First-principles data

r2SCAN+rVV10 predicts that a shorted capacitor of wurtzite Al0.67Sc0.33N (0001) on Pt(111) and under Ti(0001) (8 cation planes thick, ordered alloy with zigzag chains of the rarer cation, fcc Pt and hcp Ti strained to fit the film, single domain, polarized away from the top interface, at the interface that the polarization points away from) (remark: not checked against measurements; an electrode reconstructed; an interface reacted) has an areal density of contacts from the film's N to the electrode's Ti of 54.3 per nm², a shortest length of contacts from the film's N to the electrode's Ti of 1.96 Å, a mean length of contacts from the film's N to the electrode's Ti of 2.08 Å, an areal density of contacts from the film's Al to the electrode's Ti of 21.7 per nm², a shortest length of contacts from the film's Al to the electrode's Ti of 2.54 Å and a mean length of contacts from the film's Al to the electrode's Ti of 2.81 Å.